Computed values

## Sc8C5 (C2/m, monoclinic), scandium-site hafnium (Hf_Sc) (site 2 of 3), 1/16 substitution
MGGAC results
DOS within ~0.4 eV of EF: 0.485 states/eV per atom

## La3Se4 (I-43d)
OFR2 results
DOS within ~0.4 eV of EF: 0.749 states/eV per atom

## Hf5Ti2C7 (C2/m, monoclinic)
DFT (r2SCAN) results
DOS within ~0.4 eV of EF: 0.132 states/eV per atom

## Ru3Rh (P63/mmc, hexagonal)
DFT (PBEsol) results
DOS within ~0.4 eV of EF: 0.899 states/eV per atom

## Ru4Al3B2 (P4/mmm, tetragonal), neutral aluminum vacancy defect (Vac_Al) (next to 4 Al, 2 B and 8 Ru), 36-atom simulation cell
HISS results
DOS within ~0.4 eV of EF: 0.210 states/eV per atom

## ScOsGe (P-62m, hexagonal), neutral hydrogen interstitial (H_i), 27-atom simulation cell
r2SCAN+SOC results
DOS within ~0.4 eV of EF: 0.278 states/eV per atom

## Hf2Nb4CN5 (P3m1, trigonal), neutral niobium vacancy defect (Vac_Nb) (site 4 of 4), 48-atom simulation cell
hybrid DFT (HSE06) results
DOS within ~0.4 eV of EF: 0.216 states/eV per atom

## MnCoAl12 (Amm2, orthorhombic), neutral aluminum vacancy defect (Vac_Al) (next to 10 Al and 1 Mn), 42-atom simulation cell
hybrid DFT (HSE06) results
DOS within ~0.4 eV of EF: 0.234 states/eV per atom

## rock-salt ZrN (Fm-3m)
SCAN results
DOS within ~0.4 eV of EF: 0.313 states/eV per atom

## hexagonal Pd2Ge (P-62m), Bi substituting for Ge (site 1 of 2), 11.1% Bi
MVS results
DOS within ~0.4 eV of EF: 0.212 states/eV per atom

## CaLaPdCu (Amm2, orthorhombic), lanthanum-site barium (Ba_La), 1/6 substitution
DFT (PBEsol) results
DOS within ~0.4 eV of EF: 0.661 states/eV per atom

## YFe4Ni8 (C2/m, monoclinic), neutral iron vacancy defect (Vac_Fe), 26-atom simulation cell
hybrid DFT (HSE06) results
DOS within ~0.4 eV of EF: 0.234 states/eV per atom
DOS spin polarization near EF: 3.18 %
net spin magnetic moment per cell: 33.2 μB
largest on-site spin moment: 3.351 μB

## Cu2GeSe3 (P31m), Bi substituting for Ge, 1 in 6
PBEsol+D3(BJ) results
DOS within ~0.4 eV of EF: 0.396 states/eV per atom

## URuAl (P-62m)
DFT (LDA) results
DOS within ~0.4 eV of EF: 1.850 states/eV per atom
DOS spin polarization near EF: 35.95 %
largest on-site spin moment: 1.224 μB

## B2 PdCu (Pm-3m, cubic), copper-site platinum (Pt_Cu), 6.25% Pt doping
DFT (r2SCAN) results
DOS within ~0.4 eV of EF: 0.927 states/eV per atom

## TiAuAl (I4mm, tetragonal)
SCAN results
DOS within ~0.4 eV of EF: 0.561 states/eV per atom

## HfVS2Se2, vanadium-site bismuth (Bi_V) in a sheet, 1/6 substitution
hybrid DFT (HSE06) results
DOS within ~0.4 eV of EF: 0.119 states/eV per atom
DOS spin polarization near EF: 13.03 %
net spin magnetic moment per cell: 4.243 μB
largest on-site spin moment: 1.244 μB

## Ti3CuAl8 (Imm2, orthorhombic), neutral titanium vacancy defect (Vac_Ti) (site 2 of 3), 24-atom simulation cell
DFT (PBEsol) results
DOS within ~0.4 eV of EF: 0.499 states/eV per atom

## Ca5Ir2Bi (Fmmm)
DFT (LDA) results
DOS within ~0.4 eV of EF: 0.431 states/eV per atom

## Mg11YCu (C2/m, monoclinic), neutral copper on the magnesium site (Cu_Mg) (next to 1 Cu, 12 Mg and 1 Y), 52-atom simulation cell
hybrid DFT (HSE06) results
DOS within ~0.4 eV of EF: 0.424 states/eV per atom

## Mo5B3 (Fmmm, orthorhombic), boron-site sulfur (S_B) (10-fold site), 1/12 substitution
SG4 results
DOS within ~0.4 eV of EF: 0.552 states/eV per atom

## Sr2CaPt7Al2 (C2/m, monoclinic)
r2SCAN+SOC results
DOS within ~0.4 eV of EF: 0.393 states/eV per atom

## Mg2LaZn3 (P6/mmm, hexagonal), zinc-site nickel (Ni_Zn), 1/18 substitution
hybrid DFT (HSE06) results
DOS within ~0.4 eV of EF: 0.393 states/eV per atom

## MgScPt6 (P4/mmm, tetragonal)
r2SCAN+SOC results
DOS within ~0.4 eV of EF: 0.696 states/eV per atom

## Li2CaAg2As2 (R-3m, rhombohedral)
LAK results
DOS within ~0.4 eV of EF: 0.069 states/eV per atom

## Ca3PtZn3 (P-1, triclinic), platinum-site copper (Cu_Pt), 1/4 substitution
DFT (PBEsol) results
DOS within ~0.4 eV of EF: 0.618 states/eV per atom

## WAs2 (tungsten diarsenide) (C2/m, monoclinic), neutral native tungsten interstitial (W_i), 36-atom simulation cell
hybrid DFT (HSE06) results
DOS within ~0.4 eV of EF: 0.299 states/eV per atom

## Sn3Ge3Si2 (Pm), Tl substituting for Sn (next to 2 Ge, 1 Si and 1 Sn), 1 in 12
DFT (LDA) results
DOS within ~0.4 eV of EF: 0.147 states/eV per atom

## MnNi2Zn (Fm-3m), Au substituting for Ni, 1 in 16
DFT (PBEsol) results
DOS within ~0.4 eV of EF: 0.622 states/eV per atom
DOS spin polarization near EF: -23.85 %
net spin magnetic moment per cell: 33.67 μB
largest on-site spin moment: 3.280 μB

## Ge3Sb2SeTe5 (P1, triclinic), germanium-site bismuth (Bi_Ge) (site 2 of 3), 1/9 substitution
DFT (r2SCAN) results
DOS within ~0.4 eV of EF: 0.343 states/eV per atom

## D022 NbAl3 (I4/mmm)
DFT (LDA) results
DOS within ~0.4 eV of EF: 0.174 states/eV per atom

## ordered Hf0.5Zr0.5N (P-6m2, hexagonal)
r2SCAN+SOC results
DOS within ~0.4 eV of EF: 0.244 states/eV per atom